formula & functional & remark & hopping diffusion barrier in the easiest direction [eV] \\
\hline
single Cu atom adsorbed on Ru(0001) with a monolayer of H in the fcc hollow sites & RPBE & the same calculation in r2SCAN+rVV10 missed its lab check on barriers & 0.242 \\
a single Au adatom on Cu(111) under 1.5% of biaxial tension & RPBE & not checked against measurements & 0.067 \\
isolated Bi adatom on Mo(110) & r2SCAN+rVV10 & this method missed its lab check on barriers & 0.518 \\
a single Cu adatom on W(110) with Ni in a quarter of its top layer & RPBE & not checked against measurements; the added element's arrangement is assumed & 0.378 \\